Computed values

compound; system; method; remark; result
SiCl2OCH3(ads) → SiClOCH3(ads) + Cl(ads) on Si-terminated TaSi2(10-12); -; harmonic transition-state theory on r2SCAN+rVV10//rev-vdW-DF2; "the same calculation in rev-vdW-DF2 missed its lab check on barriers; the surface itself rearranges"; "log₁₀ of the forward rate constant k_f (s⁻¹) at 200 °C 6.0; log₁₀ of the forward rate constant k_f (s⁻¹) at 300 °C 7.0; log₁₀ of the forward rate constant k_f (s⁻¹) at 400 °C 7.7; log10 k_b (s⁻¹ per site, unit coverages) at 300 °C 7.9"
hydrogen abstraction from NH3* by acac*, yielding NH2* and Hacac*, on Mo(321); Hacac: acetylacetone (enol), acac: acetylacetonate; harmonic transition-state theory on optB88-vdW//rev-vdW-DF2; the same calculation in rev-vdW-DF2 missed its lab check on barriers; "log10 of the forward rate coefficient in s⁻¹ per surface site at 200 °C, for unit coverages of the reactants 3.4; log10 of the forward rate coefficient in s⁻¹ per surface site at 300 °C, for unit coverages of the reactants 4.8; log10 of the forward rate coefficient in s⁻¹ per surface site at 400 °C, for unit coverages of the reactants 5.9; log10 k_b (s⁻¹ per site, unit coverages) at 300 °C 4.7"